At the B3LYP-D4/C-PCM with 12 explicit outer waters level, aqueous [NbOF(OH)2(H2O)2] (octahedral, singlet) shows an average first-shell Nb–F distance of 1.979 angstrom, an average Nb–O(oxo) bond length of 1.754 angstrom, a mean Nb–O(hydroxido) bond length of 1.940 angstrom, a mean bond length ⟨Nb–Ow⟩ of 2.324 angstrom, a no. of H-bonds donated to outer H₂O of 6 and a number of hydrogen bonds accepted from outer-sphere water molecules of 5. According to r²SCAN+rVV10, Ni-doped antipolar orthorhombic Pbca HfO₂ with 9.38% Ni on the cation sites and 4.69% charge-compensating O vacancies on the O sites (unstressed, disorder represented by a single Hf₂₉Ni₃O₆₁ quasirandom cell) (remark: not checked against measurements; an electronic state is unsure) has an energy above the polar orthorhombic phase (Pca2_1) of -10.8 meV per formula unit. At the RPBE//r²SCAN+rVV10 level, the reaction 1/2 Cl2(g) → Cl(surface) on initially bare Ru(0001), after adsorbing 7.9 Cl per nm² (0.76 nm² cell) (remark: r2SCAN+rVV10 missed its lab check) shows a ΔEr averaged over coverage from 0 to this value of -1.67 eV and a mean energy of reaction for raising the coverage from 5.3 per nm² to this value of -0.91 eV. At the DFT (r2SCAN) level, an O atom (bonded to 2 In and 1 Ga at 1.81 to 2.13 Å) in amorphous InGaZnO4 (cooled at 3 K/ps) (defect-free, quenched sample 7) (remark: such values missed their lab check; a learned potential made the glass) shows a C_Q(¹⁷O) of 4.73 MHz and an EFG asymmetry parameter η of 0.48.